First-principles data

1. CuCoSi4(11-20) in R-3m, no. 166, 3.9 Å film: PBEsol surface energy 1.42 J/m²
2. CsHg2 in Fd-3m, Sn substituting for Hg, 6.25% Sn: r2SCAN lattice constant a 9.539 Å, mean distance from the doped site to its 6 nearest neighbours 3.224 Å, change in volume per atom 0.139 %
3. MoWO4 in P-6m2, no. 187, Cl substitutional on O (next to 3 W), 6.25% Cl: PBE+D3(BJ) lattice constant a 2.836 Å, lattice constant c 10.41 Å, mean distance from the doped site to its 3 nearest neighbours 2.471 Å, change in volume per atom 5.496 %
4. Zr2CSe in R-3m, no. 166, W substitutional on Zr, 1 in 14: AM05 density of states within about 0.4 eV of the Fermi level 0.350 states/eV per atom